{"formula": "Na3BaLaO4", "sg": "Cm", "case": "ion: Na, by: vacancy", "xc": "the learned potential PET-MAD (on structures that it relaxed and DFT didn't)", "vacancy-mediated Na migration barrier (MLIP) [eV]": 0.33, "activation energy for sodium migration in all three dimensions by the vacancy mechanism, from a machine-learned interatomic potential [eV]": 3.98}